r2SCAN+rVV10 predicts that Mg3NaRbTe4 in P2 has a V/N of 35.0 Å³ per atom.